DFT results

| compound | space group | theory | remark | result |
|---|---|---|---|---|
| Ni2InSb | P4/mmm | GGA-PBEsol | - | formation energy 0.00 eV per atom |
| CdHg2SeTe2 | P3m1 | GGA-PBEsol | without LO-TO splitting | highest zone-center phonon 165 cm⁻¹ |